According to PBEsol, NaLuTe2 (space group R-3m) has a second-order elastic constant C13 of 19.49 GPa, a second-order elastic constant C33 of 47.15 GPa, a second-order elastic constant C44 of 19.49 GPa, a Poisson's ratio νH in the Hill approximation of 0.242, a longitudinal sound velocity vl (polycrystalline) of 3.099 km s⁻¹ and an aggregate shear-wave velocity VS of 1.808 km s⁻¹.
According to PBEsol, NaLaIn2Br6 (space group R3) has a second-order elastic constant C13 of 11.64 GPa, a second-order elastic constant C33 of 13.89 GPa, a second-order elastic constant C44 of 5.18 GPa, a Poisson's ratio νH in the Hill approximation of 0.380, a longitudinal sound velocity vl (polycrystalline) of 2.212 km s⁻¹ and an aggregate shear-wave velocity VS of 0.972 km s⁻¹.